Computed values

With PBEsol on HSE06 geometries, we obtain for the (Mg_{Al} + Ca_{Al}) complex in aluminum nitride (charge +1, spin 3/2, about Cs symmetry, nucleus: N with 2 Al at 1.86 to 1.87 Å, 1 Mg at 2.11 Å and 1 Ca at 2.20 Å, with the most spin) (remark: a state with opposed spins is lower; the ground state is unsure) an isotropic part of the nitrogen-14 hyperfine tensor of 4.18 MHz, a ¹⁴N anisotropic hyperfine constant b (A∥ = a + 2b) of 7.77 MHz, a C_Q(¹⁴N) of 3.59 MHz and a spin density integrated over the atom's Voronoi cell of 0.602 electrons. Calculations on the Pd_{Ga} defect in gallium nitride (charge +1, spin 1, about C3v symmetry, nucleus: N with 3 Ga at 1.94 to 1.98 Å and 1 Pd at 2.06 Å, 2.06 Å from the atom with the most spin, mean of 3 alike) with hybrid DFT (HSE06) yield an isotropic part of the nitrogen-14 hyperfine tensor of 14.2 MHz, a ¹⁴N anisotropic hyperfine constant b (A∥ = a + 2b) of 7.17 MHz, a C_Q(¹⁴N) of 1.95 MHz, a η of 0.16, a spin density integrated over the atom's Voronoi cell of 0.337 electrons and a net s-electron spin within the atom's projector augmented-wave sphere of 0.014 electrons.